Calculated properties

With rigid-ion Morse (force field), we obtain for cubic ordered Mg$_{0.25}$Zn$_{0.75}$O (Pm-3m) a mixing energy relative to ZnO and MgO in the Fm-3m structure of 2.578 meV/atom.